compound; case; functional; remark; GS spin multiplicity
gaseous MnHCp; -; ωB97M-V//ωB97X-D3(BJ); -; 6
gaseous VEt3(OH)⁻; anion of: triethyl(hydroxo)vanadium; ωB97M-V//ωB97X-D3(BJ); -; 3
gaseous Rh(cyclo[C(CH2CH2)CHCHCHCH])(CO)2; -; ωB97M-V//ωB97X-D3(BJ); -; 2
gaseous CoCp(chd)⁻; anion of: (1,3-cyclohexadiene)(cyclopentadienyl)cobalt; ωB97M-V//ωB97X-D3(BJ); spin-contaminated; 2
gaseous Ir(SiH2Cl)Cl4; -; ωB97M-V//ωB97X-D3(BJ); a species has a lower, rearranged form; 3
gaseous Cr(NH2O)(OH)Cl2; -; ωB97M-V//ωB97X-D3(BJ); -; 3
gaseous Cr(C6H6)(CO)3⁻; anion of: (benzene)tricarbonylchromium; ωB97M-V//ωB97X-D3(BJ); the ion is at best metastable; 2
gaseous Co(acac)(CO); name: (acetylacetonato)(carbonyl)cobalt; ωB97M-V//ωB97X-D3(BJ); -; 3
gaseous V(N(CH3)2)Cl3; -; ωB97M-V//ωB97X-D3(BJ); -; 2
gaseous W(OSiH2OSiH2OSiH2OSiH2Cl)Cl4; -; ωB97M-V//ωB97X-D3(BJ); -; 2
gaseous Co(SiClF2)(tmeda)Cl; tmeda: tetramethylethylenediamine; ωB97M-V//ωB97X-D3(BJ); -; 4
gaseous Mo(SiCl3)Br3; -; ωB97M-V//ωB97X-D3(BJ); -; 3